## pyrrole adsorbed on bare RuAl(110), coverage 1.00 per nm², intact
vdW-DF2 results
remark: the same calculation in r2SCAN+rVV10 missed its lab check
E_slab+ads − E_slab − E_ads,free: -0.29 eV

## SiF4 adsorbed on α-cristobalite SiO2(101) with a mixed termination of 2.4 trimethylsiloxy and 2.4 OH nm⁻², coverage 0.61 per nm², intact
HSE06-D3//r²SCAN+rVV10 results
remark: not checked against measurements; one of several forms of this termination; at best metastable, as a reacted form is lower in r2SCAN+rVV10
E_slab+ads − E_slab − E_ads,free: -0.37 eV